First-principles data

When the (11-20) face of RbKAg2Te2 (P-3m1) (11.8 Å film) is calculated with DFT-HSE06, the surface formation energy is 0.30 J m-2. When substitutional gold on the palladium site in La2Pd2Pb (P4/mbm) (1 in 12) is calculated with DFT-HSE06, the density of states N(E) averaged over approximately EF ± 0.4 eV is 0.475 states/eV per atom. We ran r2SCAN+D3(BJ) on a neutral Ti-on-Pt antisite (site 1 of 2) in HfTiPt2Se8 (C2) (36-atom cell, from the pure elements) and found that its E_f is -2.66 eV. When the (100) surface of Pt8Al (I4/mmm) (12.4 Å film) is calculated with DFT-HSE06, the calculated energy band gap is 0.00 eV. We ran TM on neutral antisite silver on the palladium sublattice (site 3 of 3) in Ca2Pd4AgSb3 (P-4m2) (30-atom cell) and found that its density of states N(E) averaged over approximately EF ± 0.4 eV is 0.429 states/eV per atom. We ran r2SCAN+D3(BJ) on the (11-20) surface of CaAlAsO (P63mc) (3.9 Å film) and found that its surface formation energy is 0.95 J m-2. We ran GW (G₀W₀@r2SCAN) on wolframite InTaO4 (P2/c) and found that its calculated width of the largest electronic gap close to EF is 5.465 eV and its calculated gap between the highest occupied and lowest unoccupied levels is 5.465 eV. When the (100) face of VAlO3 (P21/m) (9.8 Å film) is calculated with vdW-DF2 (remark: not the ground state), the net magnetization is 0.40 μB/atom. We ran DFT-PBEsol on substitutional cadmium on the calcium site in dicalcium cuprate (Immm) (1 in 10) and found that its ΔE_sub is 4.29 eV. We ran DFT-r2SCAN on RbNaMgO2 (C2/c) and found that its effective mass of electrons is 0.37 m₀. When substitutional gold on the platinum site in MgLaPtGe2 (I-4m2) (1 in 5) is calculated with HSE12s, the density of states N(E) averaged over approximately EF ± 0.4 eV is 0.184 states/eV per atom. When Pb2SnS2Se (P1) is calculated with DFT-PBEsol, the calculated gap between the highest occupied and lowest unoccupied levels is 0.000 eV. When the (001) face of SnF3 (Fm-3m) (4.3 Å film) is calculated with HSEsol, the ionisation energy is 9.06 eV. When OsO2BrCl (Fmm2) is calculated with vdW-DF-cx (remark: doubtful: it includes the strain energy of another functional's geometry), the ΔHf is -0.91 eV/atom. When a neutral vacant fluorine site (6-fold site) in Rb4TlF5 (I4) (40-atom cell) is calculated with DFT-HSE06, the calculated width of the largest electronic gap close to EF is 3.644 eV, the calculated gap between the highest occupied and lowest unoccupied levels is 1.292 eV, the total spin magnetic moment of the cell is 1 Bohr magnetons and the largest local magnetic moment (spin contribution) is 0.100 Bohr magnetons. When the (100) surface of Cu2SiSeTe2 (Cmc21) (12.2 Å film) is calculated with DFT-r2SCAN, the electron affinity is 3.96 eV. When neutral antisite tungsten on the sulfur sublattice in TaW3S2Se6 (Pmm2) (24-atom cell, from the pure elements) is calculated with vdW-DF2 (remark: doubtful: it includes the strain energy of another functional's geometry), the E_f is 4.25 eV. When the (100) surface of Hf2IrSi2 (Immm) (5.6 Å film) is calculated with DFT-r2SCAN, the density of states N(E) averaged over approximately EF ± 0.2 eV is 0.606 states/eV per atom. We ran SCAN+rVV10 on a (100) surface slab of MgScZr (about 8 Å thick) and found that its density of states N(E) averaged over approximately EF ± 0.2 eV is 0.967 states/eV per atom. We ran GAM on CsKO (C2/m) (remark: doubtful: it includes the strain energy of another functional's geometry) and found that its ΔHf is -0.76 eV/atom. We ran TASK on Ti4C3O (Cmmm) and found that its density of states N(E) averaged over approximately EF ± 0.4 eV is 0.294 states/eV per atom. When substitutional antimony on the germanium site in Mg3IrGa3Ge2 (P31m) (1 in 6) is calculated with DFT-PBEsol, the ΔE_sub is 0.09 eV. When a (010) film of Nb3Mo2Ru (about 14 Å thick ({110} on the underlying cubic axes)) is calculated with DFT-r2SCAN (remark: doubtful), the density of states N(E) averaged over approximately EF ± 0.2 eV is 0.649 states/eV per atom. We ran DFT-r2SCAN on substitutional germanium on the carbon site in Mn3SnC (Pm-3m) (1 in 8) (remark: doubtful) and found that its total spin magnetic moment of the cell is 88.01 Bohr magnetons.